Q: What does DD-RSH-CAM give for tetragonal Rb2TiCl4Br2 [I4/mmm]?
A: The calculated smallest direct gap is 5.153 eV.

Q: What does DFT-PBEsol give for Na2MgZrTe4 [P2/m] (remark: doubtful: the gap is so narrow that the bands may be crossed or inverted)?
A: The calculated smallest direct gap is 0.039 eV.

Q: What does DFT-HSE06 give for tetragonal In2Al3PAs4 [I-4m2] (pressure: 4 GPa)?
A: The calculated smallest direct gap is 1.934 eV.

Q: What does TASK give for trigonal Pb5SnSe3Te3 [P3m1]?
A: The mean electron effective mass is 0.26 m_e.